Computed values

According to LAK on r²SCAN geometries, a Zn atom (bonded to 4 O; 3.58 Å from the defect) at an O vacancy holding one H (charge +1; as H on metal; the missing O was bonded to 1 Ga and 2 Zn; nearest metals Ga at 1.7 Å, Zn at 2.2 Å, Zn at 2.3 Å, Ga at 3.2 Å and Ga at 3.4 Å) in amorphous InGaZnO4 (remark: such values missed their lab check; a learned potential made the glass) has a ⁶⁷Zn quadrupolar coupling constant C_Q of 31.9 MHz.